diffusion of the Si vacancy along the coincidence interface of tetragonal WSi2(110) with Si-terminated 3C-SiC(111), near-coincidence 4:9 cell, rotated through 0.2°, SiC layer under -1.7% and -2.5% in-plane strain by r²SCAN (remark: this method missed its lab check; an idealized interface) -> migration barrier in the easiest direction minus the bulk's, plus the segregation energy 0.15 eV